Calculated properties

DFT-PBE gives PdPtSi2 in P2_1/m an avg. NN distance at the Pt site (10 neighbors) of 2.688 Å.